BEEF-vdW on rescaled rev-vdW-DF2 geometries gives migration of the O atom deeper into C54-type TiSi2 at its Si-terminated (111) surface (axes a < b < c, the most weakly bound atom of an adsorbed layer of 4.4 O atoms/nm² (3 per cell), with the others left on the surface, from its most stable site up to 2.15 Å deep to that 2.15 to 4.3 Å deep) (remark: not checked against measurements; the clean surface is partly reconstructed; metastable, as a structure with a displaced host atom lies lower; not the effective barrier, as the route passes a lower minimum that would trap the atom) an energy of the saddle point relative to the starting site (without zero-point energy) of 1.39 eV. harmonic transition-state theory on RPBE//rev-vdW-DF2 predicts that *HCOOH → *HCOO + *H on Mo(321) predosed with chlorine to 7.2 atoms nm⁻² (slab cell with a surface area of 1.11 nm²) (remark: the layer rearranges into a higher form than its reference, and a lower one may exist; the reactant is unbound in this method, so this means little) has a log10 of the forward rate constant in s⁻¹ (200 °C) of 13.0, a log10 of the forward rate constant in s⁻¹ (300 °C) of 13.1 and a log10 of the forward rate constant in s⁻¹ (400 °C) of 13.1.